Simulation summary

HSE06 with spin–orbit coupling gives a GaAs/In0.625Al0.25Ga0.125As0.1875P0.8125 heterostructure grown on GaAs(001) a conduction band offset of In0.625Al0.25Ga0.125As0.1875P0.8125 with respect to GaAs of 0.138 eV, a valence band offset of GaAs with respect to In0.625Al0.25Ga0.125As0.1875P0.8125 of 0.407 eV, a calculated bandgap of GaAs of 1.304 eV and a calculated bandgap of In0.625Al0.25Ga0.125As0.1875P0.8125 of 1.849 eV.

HSE06 with spin–orbit coupling gives Ge/Al0.6875Ga0.3125P0.875Sb0.125 on Ge(110) (remark: this method failed a lab check: barrier for electrons) a conduction band offset of Al0.6875Ga0.3125P0.875Sb0.125 with respect to Ge of -0.060 eV.